Relaxed structures from a DFT study of Ir(cod)Cp adsorbed on Ir(111) precovered with 5.6 NH per nm²

They can include metastable forms and reference structures, such as a clean host or a free molecule. Learned potentials proposed many of the starting structures, and made any amorphous part.

A slab (C13H26Ir151N9), relaxed in rev-vdW-DF2 with the first 100 atoms held:
199
Lattice="13.643 0 0 -6.8215 11.8152 0 0 0 32.5" pbc="T T F"
Ir 1.364 0.788 6
Ir 4.093 0.788 6
Ir 6.821 0.788 6
Ir 9.55 0.788 6
Ir 12.279 0.788 6
Ir 0 3.151 6
Ir 2.729 3.151 6
Ir 5.457 3.151 6
Ir 8.186 3.151 6
Ir 10.914 3.151 6
Ir -1.364 5.514 6
Ir 1.364 5.514 6
Ir 4.093 5.514 6
Ir 6.822 5.514 6
Ir 9.55 5.514 6
Ir -2.729 7.877 6
Ir 0 7.877 6
Ir 2.729 7.877 6
Ir 5.457 7.877 6
Ir 8.186 7.877 6
Ir -4.093 10.24 6
Ir -1.364 10.24 6
Ir 1.364 10.24 6
Ir 4.093 10.24 6
Ir 6.822 10.24 6
Ir 0 0 8.228
Ir 2.729 0 8.228
Ir 5.457 0 8.228
Ir 8.186 0 8.228
Ir 10.914 0 8.228
Ir -1.364 2.363 8.228
Ir 1.364 2.363 8.228
Ir 4.093 2.363 8.228
Ir 6.822 2.363 8.228
Ir 9.55 2.363 8.228
Ir -2.729 4.726 8.228
Ir 0 4.726 8.228
Ir 2.729 4.726 8.228
Ir 5.457 4.726 8.228
Ir 8.186 4.726 8.228
Ir -4.093 7.089 8.228
Ir -1.364 7.089 8.228
Ir 1.364 7.089 8.228
Ir 4.093 7.089 8.228
Ir 6.821 7.089 8.228
Ir -5.457 9.452 8.228
Ir -2.729 9.452 8.228
Ir 0 9.452 8.228
Ir 2.729 9.452 8.228
Ir 5.457 9.452 8.228
Ir 0 1.575 10.456
Ir 2.729 1.575 10.456
Ir 5.457 1.575 10.456
Ir 8.186 1.575 10.456
Ir 10.914 1.575 10.456
Ir -1.364 3.938 10.456
Ir 1.364 3.938 10.456
Ir 4.093 3.938 10.456
Ir 6.822 3.938 10.456
Ir 9.55 3.938 10.456
Ir -2.729 6.301 10.456
Ir 0 6.301 10.456
Ir 2.729 6.301 10.456
Ir 5.457 6.301 10.456
Ir 8.186 6.301 10.456
Ir -4.093 8.665 10.456
Ir -1.364 8.665 10.456
Ir 1.364 8.665 10.456
Ir 4.093 8.665 10.456
Ir 6.821 8.665 10.456
Ir -5.457 11.027 10.456
Ir -2.729 11.027 10.456
Ir 0 11.027 10.456
Ir 2.729 11.027 10.456
Ir 5.457 11.027 10.456
Ir 1.364 0.788 12.684
Ir 4.093 0.788 12.684
Ir 6.821 0.788 12.684
Ir 9.55 0.788 12.684
Ir 12.279 0.788 12.684
Ir 0 3.151 12.684
Ir 2.729 3.151 12.684
Ir 5.457 3.151 12.684
Ir 8.186 3.151 12.684
Ir 10.914 3.151 12.684
Ir -1.364 5.514 12.684
Ir 1.364 5.514 12.684
Ir 4.093 5.514 12.684
Ir 6.822 5.514 12.684
Ir 9.55 5.514 12.684
Ir -2.729 7.877 12.684
Ir 0 7.877 12.684
Ir 2.729 7.877 12.684
Ir 5.457 7.877 12.684
Ir 8.186 7.877 12.684
Ir -4.093 10.24 12.684
Ir -1.364 10.24 12.684
Ir 1.364 10.24 12.684
Ir 4.093 10.24 12.684
Ir 6.822 10.24 12.684
Ir 13.639 -0.001 14.846
Ir 2.734 -0.001 14.921
Ir 8.186 0.008 14.895
Ir 1.366 2.36 14.928
Ir 4.091 2.372 14.892
Ir 6.814 2.361 14.923
Ir 9.547 2.367 14.871
Ir 12.281 2.355 14.93
Ir -0.001 4.727 14.856
Ir 2.726 4.735 14.925
Ir 5.454 4.724 14.853
Ir 8.184 4.717 14.925
Ir 10.915 4.717 14.913
Ir -4.093 7.096 14.889
Ir -1.368 7.084 14.924
Ir 1.355 7.095 14.918
Ir 4.102 7.087 14.896
Ir 6.828 7.073 14.899
Ir -0.001 9.438 14.927
Ir -5.455 9.454 14.909
Ir -2.725 9.459 14.878
Ir 2.733 9.455 14.884
Ir 5.458 9.454 14.917
Ir -1.36 11.807 14.919
Ir 4.09 11.812 14.927
Ir -0.001 1.559 17.125
Ir 8.151 1.603 17.134
Ir 10.894 1.575 17.114
Ir -1.316 3.912 17.125
Ir 6.771 3.911 17.126
Ir -2.732 6.292 17.14
Ir -0.035 6.312 17.148
Ir 2.731 6.311 17.117
Ir 5.499 6.309 17.146
Ir -1.377 8.624 17.135
Ir 6.825 8.613 17.061
Ir -4.132 8.697 17.142
Ir -5.502 11.002 17.131
Ir 0.044 11.035 17.122
Ir 5.499 1.538 17.159
Ir 2.74 1.607 17.155
Ir 1.418 3.91 17.156
Ir 9.552 3.937 17.237
Ir 4.06 3.976 17.16
Ir 8.19 6.337 17.156
Ir 4.16 8.655 17.171
Ir -2.739 11.019 17.226
Ir 2.759 11.027 17.16
Ir 5.402 11 17.159
Ir 1.32 8.634 17.306
N 4.095 0.843 18.437
N 9.539 2.283 18.432
N 0.039 4.723 18.387
N 5.452 4.737 18.407
N 9.542 5.577 18.438
N 2.812 7.826 18.432
N -2.727 9.37 18.43
N 1.372 10.32 18.445
N 6.791 11.8 18.384
H 0.051 4.701 19.412
H 5.457 4.745 19.431
H 6.779 11.776 19.427
H 4.094 0.851 19.461
H 9.548 2.248 19.458
H 9.537 5.592 19.462
H 2.826 7.801 19.456
H -2.724 9.344 19.455
H 1.362 10.348 19.469
H 12.046 2.506 19.819
H 5.843 9.15 19.889
H -5.24 9.95 19.948
H 0.688 2.256 19.973
H 11.407 0.292 20.221
C 12.345 2.208 20.839
C 6.437 9.301 20.791
C 7.792 9.737 20.825
C 0.227 2.356 20.972
C 11.895 0.767 21.084
H 0.506 3.368 21.337
H 11.817 2.885 21.532
H 1.894 1.118 21.704
C 0.824 1.296 21.878
Ir 6.56 11.294 21.942
C 6.005 9.084 22.144
C -5.458 9.832 22.209
C 11.483 0.308 22.386
H 5.014 8.752 22.444
H 3.886 11.346 22.401
H -4.472 10.114 22.576
C 7.086 9.377 23.024
C 0.339 1.053 23.217
H -0.801 2.885 23.395
C 11.491 1.18 23.629
H 10.663 1.917 23.598
C -0.795 1.874 23.832
H 1.079 0.691 23.94
H 7.081 9.288 24.107
H 11.288 0.527 24.493
H -0.605 2.011 24.908

A slab (C13H26Ir151N9), relaxed in rev-vdW-DF2 with the first 100 atoms held:
199
Lattice="13.643 0 0 -6.8215 11.8152 0 0 0 32.5" pbc="T T F"
Ir 1.364 0.788 6
Ir 4.093 0.788 6
Ir 6.821 0.788 6
Ir 9.55 0.788 6
Ir 12.279 0.788 6
Ir 0 3.151 6
Ir 2.729 3.151 6
Ir 5.457 3.151 6
Ir 8.186 3.151 6
Ir 10.914 3.151 6
Ir -1.364 5.514 6
Ir 1.364 5.514 6
Ir 4.093 5.514 6
Ir 6.822 5.514 6
Ir 9.55 5.514 6
Ir -2.729 7.877 6
Ir 0 7.877 6
Ir 2.729 7.877 6
Ir 5.457 7.877 6
Ir 8.186 7.877 6
Ir -4.093 10.24 6
Ir -1.364 10.24 6
Ir 1.364 10.24 6
Ir 4.093 10.24 6
Ir 6.822 10.24 6
Ir 0 0 8.228
Ir 2.729 0 8.228
Ir 5.457 0 8.228
Ir 8.186 0 8.228
Ir 10.914 0 8.228
Ir -1.364 2.363 8.228
Ir 1.364 2.363 8.228
Ir 4.093 2.363 8.228
Ir 6.822 2.363 8.228
Ir 9.55 2.363 8.228
Ir -2.729 4.726 8.228
Ir 0 4.726 8.228
Ir 2.729 4.726 8.228
Ir 5.457 4.726 8.228
Ir 8.186 4.726 8.228
Ir -4.093 7.089 8.228
Ir -1.364 7.089 8.228
Ir 1.364 7.089 8.228
Ir 4.093 7.089 8.228
Ir 6.821 7.089 8.228
Ir -5.457 9.452 8.228
Ir -2.729 9.452 8.228
Ir 0 9.452 8.228
Ir 2.729 9.452 8.228
Ir 5.457 9.452 8.228
Ir 0 1.575 10.456
Ir 2.729 1.575 10.456
Ir 5.457 1.575 10.456
Ir 8.186 1.575 10.456
Ir 10.914 1.575 10.456
Ir -1.364 3.938 10.456
Ir 1.364 3.938 10.456
Ir 4.093 3.938 10.456
Ir 6.822 3.938 10.456
Ir 9.55 3.938 10.456
Ir -2.729 6.301 10.456
Ir 0 6.301 10.456
Ir 2.729 6.301 10.456
Ir 5.457 6.301 10.456
Ir 8.186 6.301 10.456
Ir -4.093 8.665 10.456
Ir -1.364 8.665 10.456
Ir 1.364 8.665 10.456
Ir 4.093 8.665 10.456
Ir 6.821 8.665 10.456
Ir -5.457 11.027 10.456
Ir -2.729 11.027 10.456
Ir 0 11.027 10.456
Ir 2.729 11.027 10.456
Ir 5.457 11.027 10.456
Ir 1.364 0.788 12.684
Ir 4.093 0.788 12.684
Ir 6.821 0.788 12.684
Ir 9.55 0.788 12.684
Ir 12.279 0.788 12.684
Ir 0 3.151 12.684
Ir 2.729 3.151 12.684
Ir 5.457 3.151 12.684
Ir 8.186 3.151 12.684
Ir 10.914 3.151 12.684
Ir -1.364 5.514 12.684
Ir 1.364 5.514 12.684
Ir 4.093 5.514 12.684
Ir 6.822 5.514 12.684
Ir 9.55 5.514 12.684
Ir -2.729 7.877 12.684
Ir 0 7.877 12.684
Ir 2.729 7.877 12.684
Ir 5.457 7.877 12.684
Ir 8.186 7.877 12.684
Ir -4.093 10.24 12.684
Ir -1.364 10.24 12.684
Ir 1.364 10.24 12.684
Ir 4.093 10.24 12.684
Ir 6.822 10.24 12.684
Ir 13.639 0 14.847
Ir 2.733 -0.001 14.922
Ir 8.186 0.008 14.893
Ir -1.36 2.357 14.931
Ir 1.365 2.361 14.93
Ir 4.091 2.372 14.89
Ir 6.814 2.363 14.92
Ir 9.548 2.368 14.869
Ir -0.001 4.727 14.857
Ir 2.724 4.735 14.925
Ir 5.453 4.726 14.852
Ir 8.184 4.718 14.925
Ir 10.916 4.716 14.915
Ir -4.092 7.096 14.888
Ir -1.368 7.084 14.924
Ir 1.355 7.096 14.919
Ir 4.101 7.088 14.895
Ir 6.827 7.075 14.899
Ir -0.002 9.438 14.927
Ir -5.454 9.455 14.91
Ir -2.725 9.458 14.878
Ir 2.733 9.455 14.884
Ir 5.458 9.454 14.917
Ir -1.359 11.807 14.917
Ir 4.091 11.811 14.928
Ir -0.001 1.558 17.13
Ir 8.152 1.603 17.13
Ir 10.894 1.576 17.112
Ir -1.317 3.912 17.132
Ir 6.769 3.913 17.122
Ir -2.732 6.293 17.14
Ir -0.036 6.311 17.146
Ir 2.73 6.312 17.117
Ir 5.499 6.311 17.147
Ir -1.377 8.625 17.136
Ir 6.823 8.615 17.064
Ir -4.133 8.698 17.144
Ir -5.501 11.002 17.132
Ir 0.044 11.037 17.122
Ir 5.498 1.539 17.151
Ir 2.741 1.607 17.155
Ir 1.417 3.911 17.159
Ir 9.551 3.938 17.245
Ir 4.058 3.975 17.159
Ir 8.189 6.339 17.153
Ir 4.16 8.656 17.171
Ir -2.737 11.021 17.222
Ir 2.756 11.028 17.159
Ir 5.405 11.001 17.154
Ir 1.318 8.636 17.309
N 4.1 0.844 18.435
N 9.54 2.276 18.427
N 0.039 4.725 18.394
N 5.447 4.737 18.404
N 9.54 5.587 18.435
N 2.812 7.828 18.431
N -2.728 9.374 18.426
N 1.371 10.323 18.448
N 6.792 11.795 18.393
H 0.058 4.722 19.418
H 5.45 4.748 19.429
H 6.774 11.802 19.419
H 4.107 0.851 19.459
H 9.564 2.209 19.464
H 9.53 5.619 19.459
H 2.837 7.806 19.454
H -2.738 9.357 19.451
H 1.351 10.353 19.472
H 7.155 1.924 19.847
H 12.136 2.198 19.935
H 4.063 11.638 19.947
H 7.566 4.159 20.101
C 11.244 0.351 20.832
C 11.912 1.606 20.824
H 9.785 4.222 20.836
C 7.133 2.201 20.915
C 7.651 3.644 21.073
H 6.069 2.124 21.221
H 7.939 0.182 21.274
C 9.113 3.685 21.518
C 7.974 1.201 21.687
H 7.035 4.217 21.787
Ir 9.97 1.815 22.065
C 12.211 1.956 22.186
C 4.301 11.738 22.203
H -0.918 2.86 22.506
H 3.864 10.799 22.537
C 9.514 3.701 22.904
C 11.767 0.896 23.043
C 8.197 1.315 23.108
H 10.426 4.266 23.134
H 6.636 2.777 23.429
H 8.332 0.379 23.661
C 7.568 2.45 23.917
H 11.901 0.835 24.119
C 8.545 3.625 24.069
H 8.006 4.584 24.195
H 7.274 2.076 24.91
H 9.141 3.483 24.985

A slab (C13H26Ir151N9), relaxed in rev-vdW-DF2 with the first 100 atoms held:
199
Lattice="13.643 0 0 -6.8215 11.8152 0 0 0 32.5" pbc="T T F"
Ir 1.364 0.788 6
Ir 4.093 0.788 6
Ir 6.821 0.788 6
Ir 9.55 0.788 6
Ir 12.279 0.788 6
Ir 0 3.151 6
Ir 2.729 3.151 6
Ir 5.457 3.151 6
Ir 8.186 3.151 6
Ir 10.914 3.151 6
Ir -1.364 5.514 6
Ir 1.364 5.514 6
Ir 4.093 5.514 6
Ir 6.822 5.514 6
Ir 9.55 5.514 6
Ir -2.729 7.877 6
Ir 0 7.877 6
Ir 2.729 7.877 6
Ir 5.457 7.877 6
Ir 8.186 7.877 6
Ir -4.093 10.24 6
Ir -1.364 10.24 6
Ir 1.364 10.24 6
Ir 4.093 10.24 6
Ir 6.822 10.24 6
Ir 0 0 8.228
Ir 2.729 0 8.228
Ir 5.457 0 8.228
Ir 8.186 0 8.228
Ir 10.914 0 8.228
Ir -1.364 2.363 8.228
Ir 1.364 2.363 8.228
Ir 4.093 2.363 8.228
Ir 6.822 2.363 8.228
Ir 9.55 2.363 8.228
Ir -2.729 4.726 8.228
Ir 0 4.726 8.228
Ir 2.729 4.726 8.228
Ir 5.457 4.726 8.228
Ir 8.186 4.726 8.228
Ir -4.093 7.089 8.228
Ir -1.364 7.089 8.228
Ir 1.364 7.089 8.228
Ir 4.093 7.089 8.228
Ir 6.821 7.089 8.228
Ir -5.457 9.452 8.228
Ir -2.729 9.452 8.228
Ir 0 9.452 8.228
Ir 2.729 9.452 8.228
Ir 5.457 9.452 8.228
Ir 0 1.575 10.456
Ir 2.729 1.575 10.456
Ir 5.457 1.575 10.456
Ir 8.186 1.575 10.456
Ir 10.914 1.575 10.456
Ir -1.364 3.938 10.456
Ir 1.364 3.938 10.456
Ir 4.093 3.938 10.456
Ir 6.822 3.938 10.456
Ir 9.55 3.938 10.456
Ir -2.729 6.301 10.456
Ir 0 6.301 10.456
Ir 2.729 6.301 10.456
Ir 5.457 6.301 10.456
Ir 8.186 6.301 10.456
Ir -4.093 8.665 10.456
Ir -1.364 8.665 10.456
Ir 1.364 8.665 10.456
Ir 4.093 8.665 10.456
Ir 6.821 8.665 10.456
Ir -5.457 11.027 10.456
Ir -2.729 11.027 10.456
Ir 0 11.027 10.456
Ir 2.729 11.027 10.456
Ir 5.457 11.027 10.456
Ir 1.364 0.788 12.684
Ir 4.093 0.788 12.684
Ir 6.821 0.788 12.684
Ir 9.55 0.788 12.684
Ir 12.279 0.788 12.684
Ir 0 3.151 12.684
Ir 2.729 3.151 12.684
Ir 5.457 3.151 12.684
Ir 8.186 3.151 12.684
Ir 10.914 3.151 12.684
Ir -1.364 5.514 12.684
Ir 1.364 5.514 12.684
Ir 4.093 5.514 12.684
Ir 6.822 5.514 12.684
Ir 9.55 5.514 12.684
Ir -2.729 7.877 12.684
Ir 0 7.877 12.684
Ir 2.729 7.877 12.684
Ir 5.457 7.877 12.684
Ir 8.186 7.877 12.684
Ir -4.093 10.24 12.684
Ir -1.364 10.24 12.684
Ir 1.364 10.24 12.684
Ir 4.093 10.24 12.684
Ir 6.822 10.24 12.684
Ir 2.726 -0.001 14.904
Ir 8.183 0.009 14.901
Ir -1.36 2.357 14.934
Ir 1.362 2.357 14.931
Ir 4.088 2.373 14.893
Ir 6.814 2.364 14.917
Ir 9.55 2.368 14.865
Ir -0.002 4.723 14.856
Ir 2.723 4.734 14.924
Ir 5.452 4.726 14.85
Ir 8.185 4.72 14.921
Ir 10.913 4.718 14.921
Ir -4.092 7.098 14.896
Ir -1.368 7.077 14.909
Ir 1.357 7.095 14.92
Ir 4.099 7.088 14.895
Ir 6.825 7.075 14.9
Ir 0.007 9.446 14.909
Ir -5.461 9.457 14.897
Ir -2.721 9.461 14.907
Ir 2.732 9.457 14.883
Ir 5.456 9.457 14.915
Ir -1.367 11.806 14.919
Ir 4.088 11.811 14.93
Ir 6.821 11.809 14.872
Ir 0 1.55 17.117
Ir 5.503 1.539 17.126
Ir 8.157 1.606 17.123
Ir 10.884 1.583 17.111
Ir -1.321 3.916 17.139
Ir 6.767 3.915 17.119
Ir -2.729 6.346 17.147
Ir -0.04 6.304 17.143
Ir 2.73 6.307 17.12
Ir 8.193 6.353 17.142
Ir -1.359 8.612 17.076
Ir 6.782 8.601 17.064
Ir -4.101 8.678 17.12
Ir 0.012 11.016 17.13
Ir 5.411 10.999 17.142
Ir 2.738 1.63 17.17
Ir 1.414 3.913 17.159
Ir 9.555 3.947 17.244
Ir 4.062 3.976 17.157
Ir 5.501 6.309 17.153
Ir 4.146 8.662 17.173
Ir -5.497 11.004 17.241
Ir 2.744 11.031 17.159
Ir 1.321 8.634 17.305
Ir -2.672 10.99 17.282
N 13.546 0.02 18.428
N 4.121 0.866 18.422
N 9.531 2.286 18.43
N 0.039 4.724 18.397
N 5.446 4.733 18.408
N 9.546 5.601 18.427
N 2.807 7.824 18.432
N 1.359 10.318 18.445
N -4.109 10.159 18.455
H 4.144 0.88 19.447
H 0.056 4.73 19.421
H 5.445 4.742 19.433
H 13.5 0.037 19.454
H 9.541 2.209 19.466
H 9.543 5.633 19.452
H 2.828 7.807 19.456
H -4.114 10.117 19.479
H 1.335 10.344 19.47
H 7.068 2.083 19.782
H 3.851 11.558 19.89
H 12.075 2.029 20.011
H 7.613 4.28 20.11
C 11.032 0.214 20.806
C 11.786 1.419 20.868
C 7.039 2.331 20.856
H 9.821 4.172 20.882
H 5.965 2.316 21.137
C 7.648 3.73 21.067
H 7.696 0.253 21.167
C 9.103 3.66 21.537
C 7.794 1.253 21.613
H 7.058 4.322 21.789
Ir 9.819 1.72 22.05
C 4.009 11.565 22.155
C 12.063 1.697 22.252
H 3.496 10.648 22.44
H -1.016 2.55 22.622
C 9.473 3.61 22.93
C 7.993 1.315 23.04
C 11.514 0.643 23.052
H 10.416 4.104 23.195
H 6.529 2.872 23.368
H 8.055 0.358 23.571
C 7.424 2.468 23.868
H 11.605 0.535 24.129
C 8.475 3.568 24.074
H 8.001 4.559 24.219
H 7.081 2.088 24.842
H 9.041 3.359 24.996
